First-principles data

crystal; symmetry; case; theory; computed smallest direct gap [eV]
C2H8MgN2O4S2; #14; under 8 GPa; HSEsol; 4.930